First-principles data

Within rev-vdW-DF2, PbTiCO (P3m1) is found to have a volume of 16.3 Å³/atom.